When monoclinic CrFe<sub>3</sub>Co<sub>8</sub> intermetallic (#8) is calculated with MEAM (force field), the cell volume per atom is 11.3 Å³ per atom.
We ran r2SCAN meta-GGA on the (110) L21 Rh<sub>2</sub>CuSn surface (8.7 Å thick) and found that its surface energy σ is 1.72 J/m².
We ran r²SCAN+SOC on Mg substituting for In in HfAuIn (P-6m2) (1 in 12) (remark: doubtful: the cells may differ in a second way, such as a distortion that only some of them made, so their differences needn't come from the stated change) and found that its DOS near E<sub>F</sub> (about ±0.4 eV) is 0.455 states/eV per atom.
When a neutral germanium-on-silver antisite defect in orthorhombic CaAg<sub>2</sub>GeF<sub>8</sub> (#65) (simulation box of 24 atoms) is calculated with MS2, the total spin magnetic moment of the cell is 1 μ_B and the largest single-site spin moment (m<sub>max</sub>) is 0.345 μ_B.